First-principles data

HSE06 gives Mo3O8 [Cmmm] a crystallographic density Dx of 4.79 g/cm³.
r2SCAN gives ordered Mg0.5Zn0.5BeTe2 [I-4, tetragonal] a crystallographic density Dx of 4.82 g/cm³, a decomposition energy (negative if stable) of 30 meV/atom and a cohesive energy Ec of 3.09 eV/atom.
r2SCAN predicts that YGa3 [P63/mmc, hexagonal] has a crystallographic density Dx of 6.45 g/cm³, a decomposition energy (negative if stable) of 8 meV/atom, a cohesive energy Ec of 3.74 eV/atom and a DOS(EF) of 0.25 per eV per atom.
r2SCAN gives Bi4Ni6O19 [I23, cubic] a crystallographic density Dx of 8.00 g/cm³, a decomposition energy (negative if stable) of 27 meV/atom, a cohesive energy Ec of 4.12 eV/atom and a DOS(EF) of 0.36 per eV per atom.
r2SCAN+U gives Cu3Ru4O12 [Im-3, cubic] a crystallographic density Dx of 6.56 g/cm³, a decomposition energy (negative if stable) of -3 meV/atom and a DOS(EF) of 0.25 per eV per atom.
Measurements on Mn5O8 (C2/m) find a density of 4.85 g/cm³ (monoclinic, 293 K). r2SCAN predicts that Mn5O8 [C2/m, monoclinic] has a crystallographic density Dx of 5.00 g/cm³, a decomposition energy (negative if stable) of -9 meV/atom and a cohesive energy Ec of 5.06 eV/atom.
r2SCAN+rVV10 predicts that Cs18Br19 [P-1, triclinic] has a crystallographic density Dx of 4.51 g/cm³, a decomposition energy (negative if stable) of 15 meV/atom and a cohesive energy Ec of 3.13 eV/atom.
r2SCAN gives CsSc4As2Te3 [P-6m2, hexagonal] a crystallographic density Dx of 5.22 g/cm³, a decomposition energy (negative if stable) of 49 meV/atom, a cohesive energy Ec of 4.42 eV/atom and a DOS(EF) of 0.34 per eV per atom.
r2SCAN+rVV10 predicts that Cs4Zr9N12 [P-3, trigonal] has a crystallographic density Dx of 3.21 g/cm³, a decomposition energy (negative if stable) of 149 meV/atom, a cohesive energy Ec of 6.01 eV/atom and a DOS(EF) of 0.43 per eV per atom.
vdW-DF3-opt2 gives KCu2Sb [P-3m1, trigonal] a crystallographic density Dx of 4.57 g/cm³, a decomposition energy (negative if stable) of 134 meV/atom and a DOS(EF) of 0.35 per eV per atom.
r2SCAN gives BaSrPd [Pnma, orthorhombic] a crystallographic density Dx of 4.96 g/cm³, a cohesive energy Ec of 3.05 eV/atom and a DOS(EF) of 0.444 per eV per atom.
r2SCAN+rVV10 predicts that Li8PbCd4Sn3Te16 [P-4m2] has a crystallographic density Dx of 4.97 g/cm³, a decomposition energy (negative if stable) of 35 meV/atom and a cohesive energy Ec of 2.87 eV/atom.
r2SCAN gives Y6In2O [Fm-3m] a crystallographic density Dx of 5.67 g/cm³, a decomposition energy (negative if stable) of 58 meV/atom, a cohesive energy Ec of 4.59 eV/atom and a DOS(EF) of 0.69 per eV per atom.
r2SCAN predicts that Cs4MgAl3Si4 [P-42m, tetragonal] has a crystallographic density Dx of 3.46 g/cm³, a decomposition energy (negative if stable) of 33 meV/atom, a cohesive energy Ec of 2.92 eV/atom and a DOS(EF) of 0.53 per eV per atom.
r2SCANh gives PbLu15W7TcO48 [P1, triclinic] a crystallographic density Dx of 9.58 g/cm³ and a decomposition energy (negative if stable) of 18 meV/atom.
r2SCAN predicts that KNaBa3Al6O12 [R-3m, rhombohedral] has a crystallographic density Dx of 3.03 g/cm³ and a cohesive energy Ec of 5.77 eV/atom.
r2SCAN predicts that Ni7Si16H [R3m] (no spin) has a crystallographic density Dx of 4.60 g/cm³, a cohesive energy Ec of 4.77 eV/atom and a DOS(EF) of 0.269 per eV per atom.
r2SCAN+rVV10 gives CaGeAs [Cmcm] a crystallographic density Dx of 4.20 g/cm³, a decomposition energy (negative if stable) of 108 meV/atom, a cohesive energy Ec of 3.87 eV/atom and a DOS(EF) of 0.16 per eV per atom.
r2SCAN gives NaSrPd6Si [F-43m, cubic] a crystallographic density Dx of 8.15 g/cm³, a decomposition energy (negative if stable) of 42 meV/atom, a cohesive energy Ec of 4.09 eV/atom and a DOS(EF) of 0.22 per eV per atom.
r2SCAN gives Tm2GaSiSe4 [P-3m1, trigonal] a crystallographic density Dx of 5.85 g/cm³ and a decomposition energy (negative if stable) of 77 meV/atom.
r2SCAN gives RuIrSb2Te2 [P21, monoclinic] a crystallographic density Dx of 9.82 g/cm³, a decomposition energy (negative if stable) of 121 meV/atom, a cohesive energy Ec of 4.15 eV/atom and a DOS(EF) of 0.78 per eV per atom.
r2SCAN+rVV10 predicts that TcIn15Al16Sb31Te [Cm, monoclinic] has a crystallographic density Dx of 5.04 g/cm³ and a cohesive energy Ec of 3.23 eV/atom.
LDA predicts that Y16AlSi11 [P-4, tetragonal] has a crystallographic density Dx of 4.56 g/cm³, a decomposition energy (negative if stable) of 67 meV/atom and a DOS(EF) of 0.37 per eV per atom.
r2SCAN gives Pb2TiO4 [P42/mbc, tetragonal] a crystallographic density Dx of 7.67 g/cm³, a decomposition energy (negative if stable) of 22 meV/atom and a cohesive energy Ec of 5.23 eV/atom.